Computed values

With GGA-PBEsol, we obtain for the V2GaC (11-20) surface (space group R3m) (7.2 Å thick layer) a surface energy of 3.0 J/m². Calculations on the (11-20) surface of La2FeSnO6 (space group R-3) (8.7 Å film) with GGA-PBEsol (remark: not the ground state) yield a surface energy of 0.7 J/m². With HSEsol, we obtain for the (110) surface of Ti2MoAu (space group P4/mmm) (9.1 Å film) (remark: doubtful: it includes the strain energy of another functional's geometry) a surface energy of 2.2 J/m². With EAM (force field), we obtain for the Zr2AgAl (100) surface (space group I4/mmm) (6.4 Å thick layer) a surface energy of 1.3 J/m². Calculations on the Sc2Co3Ga (10-10) surface (space group P63/mmc) (8.6 Å thick layer) with PET-OMat-S (machine-learned potential) yield a surface energy of 1.8 J/m². Calculations on the (111) surface of Cu3Si (space group Pm-3m) (8.3 Å film) with r²SCAN yield a surface energy of 1.2 J/m². With MS-PBEl, we obtain for the Sc3AsTe3 (010) surface (space group P21/m) (3.9 Å thick layer) (remark: doubtful: it includes the strain energy of another functional's geometry) a surface energy of 0.5 J/m². Calculations on the Ba2As (100) surface (space group I4/mmm) (9.8 Å thick layer) with HSEsol (remark: doubtful: it includes the strain energy of another functional's geometry) yield a surface energy of 0.3 J/m². With LDA, we obtain for the (001) surface of Mg4YAg (space group Pmma) (15.3 Å film) (remark: doubtful: it includes the strain energy of another functional's geometry) a surface energy of 1.2 J/m². Calculations on the (10-10) surface of Ca3RhIn3Ge2 (space group P-62m) (6.3 Å film) with MACE-MPA-0 (machine-learned potential) yield a surface energy of 0.8 J/m². With r2SCAN+rVV10, we obtain for the (10-11) surface of RaAs2O6 (space group P-31m) (10.4 Å film) a surface energy of 0.7 J/m². With GGA-PBEsol, we obtain for the ordered Ba0.5Sr0.5RuO3 (100) surface (space group I-42m) (11.1 Å thick layer) (remark: doubtful) a surface energy of 1.2 J/m². With GGA-PBEsol, we obtain for the ZnTe (10-10) surface (space group P63mc) (11.1 Å thick layer) a surface energy of 0.4 J/m². When ZnTe (F-43m) is measured, the surface energy is 0.56 J/m² ((110) face, fracture energy, fracture experiments). Calculations on the SrPtO3 (10-11) surface (space group R-3) (9.2 Å thick layer) with SevenNet-l3i5 (machine-learned potential) yield a surface energy of 1.0 J/m². With HSE, we obtain for the tetragonal GeP (110) surface (12.5 Å thick layer) (remark: doubtful: it includes the strain energy of another functional's geometry) a surface energy of 0.6 J/m². Calculations on the trirutile ZnTa2O6 (100) surface (7.1 Å thick layer) with r²SCAN yield a surface energy of 1.1 J/m². With GGA-PBEsol, we obtain for the LiAlSe2 (010) surface (space group Pna21) (4.1 Å thick layer) a surface energy of 0.3 J/m². With HSE03+SOC, we obtain for the (10-10) surface of BaAg2Al (space group P63/mmc) (7.9 Å film) (remark: doubtful: it includes the strain energy of another functional's geometry) a surface energy of 0.8 J/m². Calculations on the (100) surface of YMoN3 (space group Ama2) (11.2 Å film) with r²SCAN yield a surface energy of 1.4 J/m². Calculations on the Y4Ge2N (001) surface (space group I4/mmm) (7.5 Å thick layer) with optB88-vdW (remark: doubtful: it includes the strain energy of another functional's geometry) yield a surface energy of 1.0 J/m². Calculations on the Sc3Zn2Ga (11-20) surface (space group P-3m1) (7.0 Å thick layer) with PET-MAD-S 1.6 (machine-learned potential) yield a surface energy of 1.4 J/m². Calculations on the (110) surface plane of lautite (CuAsS) (3.6 Å thick layer) with r²SCAN (remark: doubtful: it includes the strain energy of another functional's geometry) yield a surface energy of 0.6 J/m². With r²SCAN, we obtain for the TlIO4 (001) surface (space group I41/a) (12.6 Å thick layer) a surface energy of 0.2 J/m². With r²SCAN, we obtain for the Pt7Sn3 (100) surface (space group C2/m) (15.2 Å thick layer) a surface energy of 1.0 J/m².